Simulation summary

Q: What does MS2 give for BaAu2Al2 [#129] (at 0.5 GPa)?
A: The density of states within about 0.2 eV of the Fermi level is 0.592 states/eV per atom.

Task: estimate the MS-B86bl result for BaCaRu2O6 [#156].
Answer: density of states within about 0.2 eV of the Fermi level 0.676 states/eV per atom

Q: What does DFT-r2SCAN give for CuGa2Te4 [#111]?
A: The density of states within about 0.2 eV of the Fermi level is 0.495 states/eV per atom, the shear modulus (Hill average) is 16.96 GPa, the Young's modulus (Hill average) is 44.32 GPa, the energy relative to the Fmm2 structure is 3.43 meV/atom, the Poisson's ratio (Hill average) is 0.306 and the longitudinal speed of sound in a polycrystal is 3.256 km/s.

Task: estimate the SCAN+rVV10 result for ZnCdBi8 [#2] (remark: doubtful).
Answer: density of states within about 0.2 eV of the Fermi level 0.337 states/eV per atom

Q: What does MS1 give for Rh7Ge [#25] (lattice fixed to that of Co7Ge)?
A: The density of states within about 0.2 eV of the Fermi level is 0.776 states/eV per atom.

Task: estimate the HSE12s result for YZrPt2 [#123].
Answer: density of states within about 0.2 eV of the Fermi level 0.587 states/eV per atom and mean Fermi velocity 5.954 10⁵ m/s

Task: estimate the optB88-vdW result for La2Mg5Zn3 [#5].
Answer: density of states within about 0.2 eV of the Fermi level 0.835 states/eV per atom

Q: What does DFT (LDA) give for K2MgCoH6 [#164] (at 10 GPa)?
A: The density of states within about 0.2 eV of the Fermi level is 0.234 states/eV per atom.

Task: estimate the OFR2 result for MgRuIn [#38] (-3.6% biaxial (001) strain at constant perpendicular cell length).
Answer: density of states within about 0.2 eV of the Fermi level 0.392 states/eV per atom

Q: What does DFT-r2SCAN give for MnTeS2 [R-3m]?
A: The density of states within about 0.2 eV of the Fermi level is 0.543 states/eV per atom, the mean Fermi velocity is 4.948 10⁵ m/s, the spin polarisation near the Fermi level is 50.17 % and the largest spin moment on one atom is 4.019 μB.

Q: What does WC give for TiPd [#123]?
A: The density of states within about 0.2 eV of the Fermi level is 1.363 states/eV per atom and the mean Fermi velocity is 3.446 10⁵ m/s.

Task: estimate the DFT-r2SCAN result for TaCu5 [#65].
Answer: density of states within about 0.2 eV of the Fermi level 0.547 states/eV per atom, shear modulus (Hill average) 47.76 GPa, Young's modulus (Hill average) 131.2 GPa, Poisson's ratio (Hill average) 0.373, longitudinal speed of sound in a polycrystal 4.662 km/s and transverse speed of sound in a polycrystal 2.098 km/s

Task: estimate the SG4 result for Sc2CoGaGe [#12] (lattice fixed to that of Sc2CoSiGe).
Answer: density of states within about 0.2 eV of the Fermi level 0.687 states/eV per atom

Q: What does DFT-r2SCAN give for Nb5Cd [#65]?
A: The density of states within about 0.2 eV of the Fermi level is 0.899 states/eV per atom, the shear modulus (Hill average) is 53.47 GPa, the Young's modulus (Hill average) is 144.2 GPa, the Poisson's ratio (Hill average) is 0.348, the longitudinal speed of sound in a polycrystal is 5.129 km/s and the transverse speed of sound in a polycrystal is 2.474 km/s.

Q: What does rVV10 give for HfMoSe4 [Cm]?
A: The density of states within about 0.2 eV of the Fermi level is 0.597 states/eV per atom.

Task: estimate the r2SCAN+rVV10 result for niobium disulfide [#166] (+2.4% equibiaxial strain in (0001)).
Answer: density of states within about 0.2 eV of the Fermi level 0.680 states/eV per atom and mean Fermi velocity 4.176 10⁵ m/s

Q: What does DFT (LDA) give for Al2Ga2N3As [#156] (uniaxially strained by -2.4% along [0001])?
A: The density of states within about 0.2 eV of the Fermi level is 0.089 states/eV per atom.

Task: estimate the SCAN result for SbInPAs [#160] (at 1 GPa).
Answer: density of states within about 0.2 eV of the Fermi level 0.174 states/eV per atom and mean Fermi velocity 4.665 10⁵ m/s

Task: estimate the DFT-r2SCAN result for Mn2BiSb3 [#42].
Answer: density of states within about 0.2 eV of the Fermi level 0.508 states/eV per atom, spin polarisation near the Fermi level -27.34 % and largest spin moment on one atom 3.773 μB

Task: estimate the DFT-r2SCAN result for TiCoGa2 [#63] (lattice fixed to that of ZrCoGa2).
Answer: density of states within about 0.2 eV of the Fermi level 0.570 states/eV per atom, shear modulus (Hill average) 49.37 GPa, Young's modulus (Hill average) 126.4 GPa, Poisson's ratio (Hill average) 0.281, longitudinal speed of sound in a polycrystal 4.903 km/s and transverse speed of sound in a polycrystal 2.708 km/s

Task: estimate the rev-vdW-DF2 result for TaPtSe4 [P2/m] (at 2 GPa).
Answer: density of states within about 0.2 eV of the Fermi level 0.563 states/eV per atom

Q: What does DFT-PBEsol give for Co4Pd [#166] (NSP calculation)?
A: The density of states within about 0.2 eV of the Fermi level is 2.403 states/eV per atom.

Q: What does optPBE-vdW give for VS [Pnma]?
A: The density of states within about 0.2 eV of the Fermi level is 0.946 states/eV per atom.

Task: estimate the optB88-vdW+U result for Mg2LaSmCu4 [P-6m2] (-0.5% uniaxial strain along [0001]).
Answer: density of states within about 0.2 eV of the Fermi level 1.347 states/eV per atom, spin polarisation near the Fermi level 56.34 % and largest spin moment on one atom 5.429 μB

Q: What does rMS-RPBEl give for ReTiSe4 [#65]?
A: The density of states within about 0.2 eV of the Fermi level is 0.807 states/eV per atom.

Task: estimate the DFT-r2SCAN result for RbGeO [#139] (at 1 GPa).
Answer: density of states within about 0.2 eV of the Fermi level 0.167 states/eV per atom

Q: What does HSE06+D3(BJ) give for 1T-tantalum disulfide?
A: The density of states within about 0.2 eV of the Fermi level is 0.389 states/eV per atom and the mean Fermi velocity is 6.733 10⁵ m/s.

Task: estimate the SCAN result for Hf6Si2BC [C2/m].
Answer: density of states within about 0.2 eV of the Fermi level 0.503 states/eV per atom

Q: What does DFT-PBEsol give for B20 chromium monogermanide?
A: The density of states within about 0.2 eV of the Fermi level is 0.974 states/eV per atom, the spin polarisation near the Fermi level is 29.06 % and the largest spin moment on one atom is 0.772 μB.

Q: What does DFT (LDA) give for Sr2PtCoSi2 [#115]?
A: The density of states within about 0.2 eV of the Fermi level is 0.500 states/eV per atom.

Task: estimate the DFT-r2SCAN result for Nb2RuCo3 [#166].
Answer: density of states within about 0.2 eV of the Fermi level 1.432 states/eV per atom

Task: estimate the PBEsol+D3(BJ) result for BaSrAu3 [#38].
Answer: density of states within about 0.2 eV of the Fermi level 0.447 states/eV per atom